compound	symmetry	functional	result
L12 ScRh3	-	r2SCAN	elastic shear modulus 91.9 GPa; Young's modulus of elasticity 240 GPa; Poisson's coefficient ν 0.31; theoretical density 9.93 g/cm^3; bulk modulus 205 GPa; universal elastic anisotropy index 0.91
TiRhPtIn	I-4m2, #119	r2SCAN	average Bader volume of Ti 9.7 Å3; average Bader volume of Rh 18.0 Å3; average Bader volume of Pt 20.8 Å3; average Bader volume of In 14.9 Å3
VMnB4	I-4m2, #119	r2SCAN	worst-axis ρ0λ 28.4 ×10⁻¹⁶ Ω m²
NbMnCo	Imma, #74	r2SCAN	PDOS(EF) of niobium 4d orbitals per eV per atom of Nb 1.31; PDOS(EF) of manganese 3d orbitals per eV per atom of Mn 0.51; PDOS(EF) of cobalt 3d orbitals per eV per atom of Co 0.82